| Compound | Symmetry | System | Method | Computed band gap [eV] | experiment |
|---|---|---|---|---|---|
| ZnHg2Cd2Se4S | Cm, monoclinic | - | DFT-r2SCAN | 0.39 | - |
| rock-salt CaO | Fm-3m, cubic | - | TM | 3.61 | band gap = 7.09 eV (rock-salt) |
| magnesium vanadium oxide (Mg5VO6) | C2/m, monoclinic | (0 1 0) slab, slab thickness = 13.4 Å | HSEsol | 0.00 | - |
| Hf6NiSe2 | P-62m | - | r2SCAN-L | 0.00 | - |
| calcium scandium silver germanide (Ca2ScAg4Ge3) | P-4m2, tetragonal | - | HISS | 0.00 | - |
| LaNi2Al5 | Immm | (010) surface, 10.5 Å film | DFT-PBEsol | 0.00 | - |
| gold gallium tin antimonide (Au4GaSnSb2) | I4/mmm, tetragonal | (1 0 0) slab, slab thickness = 8.4 Å | HISS | 0.00 | - |
| SbSeCl | R-3m, rhombohedral | - | r2SCAN+D3(BJ) | 0.98 | - |
| intermetallic MgScRhPd | F-43m, cubic | (1 1 0) slab, slab thickness = 4.5 Å | DFT-HSE06 | 0.00 | - |
| intermetallic WCo2Pt | I-4m2, tetragonal | (1 0 0) slab, slab thickness = 3.7 Å | DFT (LDA) | 0.00 | - |
| cesium gold oxide (Cs3AuO) | P63/mmc, hexagonal | - | DFT-HSE06 | 2.53 | - |
| L12 Pt3Sn | Pm-3m | (311) surface, 3.6 Å film | vdW-DF2 | 0.00 | - |
| Ba2As | Fm-3m | - | DFT-r2SCAN | 0.00 | - |
| anti-Ruddlesden–Popper Bi2Ca4O | - | - | DFT-HSE06 | 1.48 | - |
| silver fluoride (AgF) | P63/mmc, hexagonal | - | DFT-r2SCAN | 0.19 | AgF (rocksalt, Fm-3m): band gap = 2.8 eV (indirect) |
| intermetallic Au7Cu2 | P-62m, hexagonal | (10-10) slab, slab thickness = 20.0 Å | DFT-r2SCAN | 0.00 | - |
| scandium gallium nitride (Sc3Ga2N5) | Immm, orthorhombic | - | DFT-HSE06 | 1.99 | - |
| Ca4BaTeSe4 | C2/m, monoclinic | - | AK13 | 3.20 | - |
| Po6Bi4As2Se3 | C2/m, monoclinic | - | SCAN+rVV10 | 0.00 | - |
| TlAsTe2 | R3m, rhombohedral | (11-20) slab, slab thickness = 6.2 Å | DFT-HSE06 | 1.11 | bulk TlAsTe2 (amorphous): optical gap = 0.62 eV (300 K) |
| Fe3Pd5 | P4/mmm | (110) surface, 7.6 Å film | HSEsol | 0.00 | - |
| Ca2Nb2SnGe | Cmcm | - | SCAN | 0.00 | - |
| copper molybdenum telluride (Cu2MoTe4) | P-42m, tetragonal | - | r2SCANh | 0.77 | - |
| Ti2NAs | R3m, rhombohedral | - | DFT-PBEsol | 0.00 | - |